optB88-vdW run on PbSnCaTe3 (Imm2, No. 44) (remark: doubtful: it includes the strain energy of another functional's geometry) finished: E_mix (ref. CaPb2Te3 and CaSn2Te3, both Immm) = 1.236 meV per atom